At the rev-vdW-DF2 level, an ordered monolayer of the carboxylic acid C3H6O2 (R-COOH → RCOO* + H*, R = ethyl, H* on a surface anion) on clean rutile TiO2(110) (remark: not checked against measurements; sensitive to the slab's thickness; a small difference, which magnifies errors; at one density or more, not every molecule is bonded to the surface; at one density or more, protons moved, so the layer isn't quite the equation's product) shows a grafting energy per additional molecule between grafting densities of 3.49 and 5.23 nm⁻² (negative = favourable) of -0.9 eV. At the optB88-vdW//rev-vdW-DF2 level, the reaction AlH3(N(CH3)3)* → AlH3* + N(CH3)3* on Al/Ni-terminated NiAl(110) precovered with 3.0 (EtCp) per nm² (1.64 nm² of surface per periodic cell) (remark: the same calculation in rev-vdW-DF2 missed its lab check on clean surfaces' barriers; the layer rearranges into a higher form than its reference, and a lower one may exist; only an estimate, as no saddle converged) shows an activation barrier relative to the adsorbed reactant of 0.74 eV. According to DFT-HSE06, a complex of one oxygen vacancy and 2 hydrogen atoms near the interface of amorphous Al2O3 with the β-Ga2O3(-201) substrate (3.3 Å on the β-Ga2O3 side of interface 1) (remark: one site in one model; includes a wider rearrangement of the stack; its depth differs with its charge; not checked against measurements) has a binding energy (positive if bound) relative to 2 separate atoms of interstitial H 4.3 Å into the β-Ga2O3 (Fermi level at mid-gap of β-Ga2O3) of -0.61 eV. At the binary-encounter-Bethe (BEB) theory on G0W0 levels//ωB97X-D3(BJ) level, gaseous P(O)H2 (name: dihydridooxophosphorus) (remark: not checked against measurements) shows an electron kinetic energy at the ionisation cross-section peak (E_peak) of 76 eV. According to DFT-r2SCAN, As solute at the Σ19 (116)/[1-10] symmetrical tilt grain boundary of bcc Mo (solute at the Mo site with the most free volume, 1 atom per 0.61 nm²) (remark: this method missed its lab check) has an energy of the segregated solute minus that of the solute on a substitutional site in bulk Mo of -0.74 eV. At the rev-vdW-DF2 level, the band of the C-C stretch of CH bonded to two C and Ru (mixed with the skeletal bend at CH bonded to two C and Ru; C-C stretch of CH2 bonded to two C; the lower in wavenumber of 2 such; one mode per cell) at the reacting site after the step Ru(chd)(CO)3 → Ru(chd)(CO)2* + CO (chd = 1,3-cyclohexadiene) on β-Si3N4(0001) with surface densities of 6.0 nm⁻² for NH2 and 6.0 nm⁻² for NH (cell covering 1.5 square nanometres) (remark: the product may have lower forms) shows an average length of the bonds undergoing the stretching vibration of 1.432 Å. At the r2SCAN ΔSCF on r2SCAN+rVV10 geometries level, a surface O atom (bonded to Ga and Zn, and to Hf of the adsorbate; 0.7 Å below the adsorbate-free surface's top heavy atom) beside the adsorbed product of the step O-Hf(NEtMe)3* + H2O → O-Hf(NEtMe)2(OH)* + HNEtMe (earlier: Hf(NEtMe)4 binds at O-H and loses NEtMe as HNEtMe) on amorphous InGaZnO4 with a surface OH density of 6.9 nm⁻² (0.86 nm⁻² coverage) (remark: its lab check passed, but had no case like this; one small patch, and a learned potential made the glass; the surface is metastable, as it has a lower form; the product may have lower forms) shows an O 1s core-level binding energy (CLBE, from the surface's pre-adsorption vacuum level, aligned to one measured peak) of 534.95 eV, a ΔE_B(O 1s) relative to the substrate line of 0.41 eV, an O 1s initial-state shift vs. the substrate line of -0.02 eV and a final-state (screening) contribution to the O 1s binding energy shift from the substrate line of 0.43 eV. According to DD-PBE0 on HSE06 geometries, an Ag_Si center in zinc-blende Si0.5Ge0.5 (an ordered alloy, charge 0, spin 1/2, about Cs symmetry, nucleus: Ge with 3 Si at 2.35 to 2.40 Å and 1 Ag at 2.51 Å, 4.02 Å from the atom with the most spin) (remark: not the lowest state that a search found; not HSE06's ground state; may be spin-contaminated; sensitive to the k-mesh) has a Voronoi atomic spin population ρ of -0.151 electrons. At the RPBE ΔSCF on r2SCAN+rVV10 geometries level, an I atom (bonded to 3 Co of the surface; one of 4 alike) of reacted SiI4 (split into Si (on Co) and 4 × I (on Co)) on bare Co(0001) surface (1.19 nm⁻² coverage) (remark: not checked against measurements; other products may be lower) shows a ΔBE(I 3d5/2) vs. I bonded to Si in SiI4(g) (adsorbate-free surface work function Φ added) of -2.11 eV. According to binary-encounter-Bethe (BEB) theory on G0W0 levels//ωB97X-D3(BJ), gaseous MnO2F (name: fluorodioxomanganese) (remark: not checked against measurements; a ground state's spin is unsure) has a Maxwellian-averaged ionization rate coefficient at an electron temperature of 2 eV of 4.4e-17 m³/s, a Maxwellian-averaged ionization rate coefficient at an electron temperature of 3 eV of 5.7e-16 m³/s, a Maxwellian-averaged ionization rate coefficient at an electron temperature of 5 eV of 5.3e-15 m³/s and a Maxwellian-averaged ionization rate coefficient at an electron temperature of 10 eV of 3.6e-14 m³/s. According to r2SCAN+rVV10 on rev-vdW-DF2 geometries, an ordered monolayer of the carboxylic acid C5H10O2 (R-COOH → RCOO* + H*, R = butyl, H* on a surface anion) on bare monoclinic ZrO2(001) (remark: this kind of calculation missed its lab check; at one density or more, includes a rearrangement of the surface) has a packing density with the lower energy per molecule (2.48 vs. 3.73) of 2.48 molecules/nm². According to LAK on r2SCAN geometries, GaAlAs2 in the P-4m2 structure with 3.12% substitution of As by Si (6.8×10²⁰ cm⁻³) (ordered-alloy model without spin-orbit coupling, periodic arrangement of neutral dopant atoms, undoped bulk r2SCAN cell dimensions) (remark: not checked against measurements) has an energy of the VBM above the Fermi level for the undoped host at the same hole concentration, assuming rigid bands of 0.185 eV and a density of states at the Fermi energy for a rigid-band model of the pristine host with equal hole density of 5.9e+21 per eV per cm³. At the RPBE//rev-vdW-DF2 level, NH2NH on Rh(211) with 1.7 preadsorbed MeCp ligands per nm² (1.78 nm² of surface per periodic cell) (remark: the same calculation in rev-vdW-DF2 missed its lab check on clean surfaces; the layer has a lower arrangement that the search missed) shows a reaction energy of formation from gaseous NH3 and gaseous H2 of 1.34 eV. At the DFT-r2SCAN level, a Zn atom (bonded to 3 O and 1 H; to 4 O without the defect; 1.62 Å from the defect) at interstitial H (charge -1; as H on metal; nearest metals Zn at 1.6 Å, Zn at 1.6 Å, Ga at 3.0 Å, Zn at 3.5 Å and Zn at 3.6 Å) in amorphous GaZnO_x (Ga/Zn = 1/2) (remark: not checked against measurements; a learned potential made the glass; usually not the lowest form at this charge; includes a lasting rearrangement of the glass; without the cell's charged background, about 0.2 eV higher per unit of positive charge; with the core hole its sign may differ) shows an initial-state Zn 1s core-level binding energy shift relative to the Zn average in the defect-free film of 0.70 eV and a change in the atom's initial-state Zn 1s binding energy on introducing the defect of 0.73 eV. According to ωB97M-V/SMD//B3LYP-D4 with 12 explicit outer waters, aqueous [La(HSO4)(H2O)7]²⁺ (square antiprismatic, singlet, ligand bound by 1 sulfuryl O, protonated at sulfuryl O; ligand, in any protonation state: sulfate) has a total IAO charge on the outer water molecules of 0.57 e. According to ωB97M-V/C-PCM//B3LYP-D4, Si–Ge bond cleavage in Si(GeH3)3-GeH3 (a cluster model of SiGe) by aqueous F⁻ in the presence of NH4⁺ (3 more waters included explicitly, 1 mol dm⁻³ etchant with its components already associated, proceeds associatively) (remark: this method missed its lab check) has a Gibbs free energy of the reactant complex relative to the separated reactants at 25 °C of 48.5 kJ mol⁻¹, a Gibbs energy of activation Δ‡G for TS1 measured from the isolated reactants (formation of the Si-F bond, 25 °C) of 77.4 kJ mol⁻¹, a relative Gibbs energy of intermediate 1 (adduct, 25 °C, separated reactants = 0) of 63.4 kJ mol⁻¹, a ΔG‡(TS2) with respect to the separated reactants for Si–Ge bond scission at 25 °C of 88.8 kJ mol⁻¹, a Gibbs energy of the 2nd intermediate with respect to the infinitely separated reactants at 25 °C (bond ruptured, new group attached to the centre) of 92.3 kJ mol⁻¹ and a ΔG(TS3, 2 H transfers) vs. separated reactants at 25 °C of 116.0 kJ mol⁻¹.